DFT results

r²SCAN ΔSCF on r²SCAN+rVV10 geometries predicts that an F atom (bonded to S; F-S 1.57 Å; one of 2 alike) of intact adsorbed SF4 on a-HfO2 (6.7 OH/nm²) (surface coverage 0.84 nm⁻²) (remark: not checked against measurements; one small patch, and a learned potential made the glass) has an initial-state part of the F 1s shift (relative to F bonded to S in gaseous SF4, F-S 1.56 Å) of -0.18 eV.